Computed values

At the HSE level, trigonal Nb₂RhCu₃Al₂ (No. 156) (lattice fixed to that of Hf₂RhCu₃Al₂) shows a calculated bandgap of 0.00 eV. At the GGA-PBEsol level, Mn7InN2 (P4/mmm) (remark: doubtful) shows a formation enthalpy of -0.23 eV per atom. At the r²SCAN level, Sc2Ge2O7 (C2/m) (at 9 GPa) shows a modulus of rigidity (Hill average) of 59.06 GPa, an E_Hill of 159.1 GPa, a polycrystalline Poisson's ratio ν (Hill average) of 0.347, a longitudinal sound speed in the polycrystalline material of 7.546 km/s and a polycrystalline transverse sound velocity of 3.656 km/s. According to r²SCAN, tetragonal ScPt₅P (No. 123) has an elastic modulus C33 of 368.5 GPa, an elastic modulus C44 of 60.35 GPa, a polycrystalline Poisson's ratio ν (Hill average) of 0.342, a longitudinal sound speed in the polycrystalline material of 4.542 km/s, a polycrystalline transverse sound velocity of 2.225 km/s and a Debye temperature from elastic constants of 298.2 K. According to GGA-PBEsol, HgZn3Se4 (I-42m) has a Debye temperature from elastic constants of 228.7 K. At the r2SCAN+rVV10 level, monoclinic Sr₂ZnO₂Cl₂ (No. 12) shows an atomic volume of 20.1 Å^3/atom. According to r²SCAN, orthorhombic MoRu₂Co (No. 25) has an atomic volume of 13.1 Å^3/atom. At the HSE level, tetragonal TiNi₆Ga (No. 123) (+5.4% shear, axes [100] and [001]) shows a calculated bandgap of 0.00 eV. At the RPA@r2SCAN level, hexagonal ZrCuGa (No. 194) shows a formation enthalpy of -0.47 eV per atom. According to r²SCAN, Cs2FeF6 (P-3m1) (no spin) has a DOS within ~0.4 eV of EF of 0.927 states/eV per atom. According to r²SCAN, tetragonal FePdSb (No. 129) (AFM ↑↓↑↓) has a DOS within ~0.4 eV of EF of 0.733 states/eV per atom and a maximum local spin moment of 3.021 μ_B. At the HSE level, YZrSbO6 (P-31c) shows a crystal density of 5.538 g/cm3, an average nearest-neighbor distance of 2.036 Å, a lattice parameter a of 5.351 Å and a lattice parameter c of 9.622 Å. At the MACE-MPA-0 (machine-learned potential) level, tetragonal YCoNiAs₂ (No. 129) shows an incompressibility of 128 GPa. According to GFN1-xTB (tight binding), orthorhombic B₇N₃P₃As (No. 44) has an atomic volume of 9.4 Å^3/atom. At the HSE06+D3 level, monoclinic HfSn₂S₄Se₂ (No. 12) shows an atomic volume of 24.3 Å^3/atom. According to GGA-PBEsol, cubic CrFe₄Rh (No. 216) ((001) plane strained biaxially by +1.5%) (remark: doubtful) has a crystal density of 8.942 g/cm3, an average nearest-neighbor distance of 2.429 Å, a minimum first-shell distance around Cr of 2.679 Å, a distance from chromium to the furthest atom in its first coordination sphere of 2.837 Å and a perpendicular strain ε⊥ along the (001) normal of -1.107 %.